{"compound": "CH3C(O)CHC(CH2)O adsorbed on the Ir(100) surface", "method": "r2SCAN+rVV10//rev-vdW-DF2", "remark": "the same calculation in rev-vdW-DF2 missed its lab check", "reaction energy to form it from the gases CH4, H2O and H2 [eV]": 3.88}
{"compound": "isolated Ag atom adsorbed at the B-type ledge of Ru(0001) (triangular microfacet geometry)", "method": "r2SCAN+rVV10", "remark": "this method missed its lab check on metal adatoms; the slab's magnetism may be an artefact", "adsorption energy at the step foot, relative to the free atom (negative = bound) [eV]": -3.395}
{"compound": "amorphous Ga2O3", "system": "Ga atom (bonded to 4 O; 2.67 Å from the defect) at an O vacancy (charge 0; the missing O was bonded to 2 Ga; nearest metals Ga at 1.4 Å, Ga at 1.6 Å, Ga at 2.7 Å, Ga at 3.6 Å and Ga at 3.6 Å)", "method": "HSE06 on r2SCAN geometries", "remark": "such values missed their lab check; a learned potential made the glass; the sign means little, as η is near 1", "⁷¹Ga quadrupolar coupling constant C_Q [MHz]": -21.7}
{"compound": "TaI5* dissociation to TaI4* + I* on the (110) face of Al-terminated Al3Ta carrying 7.2 CH3 per nm²", "system": "in-plane cell area 1.4 nm²", "method": "rev-vdW-DF2", "remark": "this method missed its lab check on clean surfaces' barriers; the layer has a lower arrangement that the search missed; the layer rearranges into a higher form than its reference, and a lower one may exist; any barrier to entering the layer is left out; only an estimate, as no saddle converged", "saddle-point energy with respect to the gaseous reactant [eV]": -0.36}